First-principles data

Within r2SCAN+rVV10, Ba2Cu2ThS5 in C2/m is found to have a highest principal lattice thermal conductivity (LTC) at 300 K from an r2SCAN phonon BTE calculation of 3.00 W/mK.

Within r2SCAN, C49 TiSi2 in Cmcm is found to have a computed energy band gap of 0.0 eV. As measured, TiSi2 (Cmcm) has a band gap of 0 eV (C49, metallic, no gap).